Simulation summary

compound  space group  method  remark  total-energy difference E − E_Amm2 [meV atom⁻¹]
NiPdFe  Imm2, orthorhombic  DFT-r2SCAN  doubtful: it includes the strain energy of another functional's geometry  -3.19